a-SiO₂ slab with 4.1 surface OH per nm², reaction O-[C8H11O2Si]* + HfCp(NMe2)3 → O-Hf(C5H5)(NMe2)2* + [C8H11O2Si]NMe2 (HfCp(NMe2)3 = (cyclopentadienyl)tris(dimethylamido)hafnium) at a full inhibitor layer of trimethoxy(phenyl)silane (bound by SiPh(OMe)3 + H* → SiC8H11O2* + CH4O; 2.1 per nm²), less one molecule per cell,, 1.45 nm² cell, gas at 10 Pa
functional: transition-state theory on HSE06-D3(BJ)//r²SCAN+rVV10
remark: not checked against measurements; an unconfirmed saddle; one patch of a glass that a learned potential made; the reference layer relaxed to a lower form; the slab has a lower form; with estimated vibrations
log10 of the net rate per site in s⁻¹ at 150 °C, for this reaction in the absence of competing ones: -14.1
log10 of the net rate per site in s⁻¹ at 250 °C, for this reaction in the absence of competing ones: -12.0
log10 of the net rate per site in s⁻¹ at 350 °C, for this reaction in the absence of competing ones: -10.6

β-Si₃N₄(0001) with mixed OH/NH termination (6.0 and 6.0 groups per nm², respectively), reaction O-H* + HfCp(NMe2)3 → O-Hf(NMe2)3* + CpH (HfCp(NMe2)3 = (cyclopentadienyl)tris(dimethylamido)hafnium), 1.50 nm² cell, gas at 10 Pa
functional: transition-state theory on optB88-vdW//r²SCAN+rVV10
remark: r2SCAN+rVV10 missed its lab check on sticking probabilities; an approximate top, which may be no true saddle; the slab has a lower form; with estimated vibrations
log10 of the net rate per site in s⁻¹ at 150 °C, for this reaction in the absence of competing ones: -5.4
log10 of the net rate per site in s⁻¹ at 250 °C, for this reaction in the absence of competing ones: -5.2
log10 of the net rate per site in s⁻¹ at 350 °C, for this reaction in the absence of competing ones: -5.0
log10 of the net rate per site in s⁻¹ at 450 °C, for this reaction in the absence of competing ones: -4.9

pristine W(110), reaction [C5H7O2]* + Hf(OtBu)4 → OtBu* + [C5H7O2]Hf(OtBu)3* (Hf(OtBu)4 = tetrakis(tert-butoxo)hafnium) at a full inhibitor layer of acetylacetone (enol) (bound by Hacac → C5H7O2* + ½ H2; 2.7 per nm²), 1.48 nm² cell, gas at 10 Pa
functional: transition-state theory on rev-vdW-DF2//r²SCAN+rVV10
remark: not checked against measurements; from a constrained structure, not a true saddle; the final products' energy is unknown; with estimated vibrations
log10 of the net rate per site in s⁻¹ at 150 °C, for this reaction in the absence of competing ones: -67.6
log10 of the net rate per site in s⁻¹ at 250 °C, for this reaction in the absence of competing ones: -56.1
log10 of the net rate per site in s⁻¹ at 350 °C, for this reaction in the absence of competing ones: -48.3